Computed values

Q: What does HISS give for Ba on Hf's site next to a vacancy of O in monoclinic HfO2 [P21/c] (on the O site with 3 Hf neighbours at a mean 2.08 Å, net spin 0 μB at charge -2 and 1 μB at charge -3)?
A: The total mass-weighted distortion ΔQ (-2/-3) is 2.19 amu^½ Å and the max. atomic displacement, -2/-3 is 0.11 Å.